Calculated properties

rev-vdW-DF2 predicts that the decomposition step of surface-bound cyclic C(CHC)CH(O)CHCHCHCH to cyclic C(CHC)CH(O)CCHCHCH plus adsorbed H on Ru(10-15) (remark: this method missed its lab check) has a forward activation barrier from the adsorbed reactant of 1.56 eV.